Simulation summary

compound; symmetry; case; method; result
LaY2NC2; P-3m1, no. 164; -; DFT-HSE06; N(E) within ~0.2 eV of E_F 0.784 states/eV per atom
ZnAs; P-1, no. 2; on the lattice of ZnP; DFT-PBEsol; N(E) within ~0.2 eV of E_F 0.062 states/eV per atom
HfNbC; R3m; -; LAK; "N(E) within ~0.2 eV of E_F 0.594 states/eV per atom; Fermi velocity averaged over the Fermi surface 4.267 10⁵ m/s"
TiPtAu; P4/nmm, no. 129; -; r2SCAN+SOC; N(E) within ~0.2 eV of E_F 0.394 states/eV per atom